{"formula": "[In(NH₂OH)(H₂O)₅]3+ (solvent: water)", "case": "octahedral, singlet, ligand bound by 1 O on N, protonated at amine N; ligand, in any protonation state: hydroxylamine", "xc": "ωB97M-V/SMD//B3LYP-D4 with no outer waters", "Wiberg bond order from In to the ligand's O on N": 0.47, "lowest Wiberg bond order from In to water": 0.29, "highest Wiberg bond order from In to water": 0.32}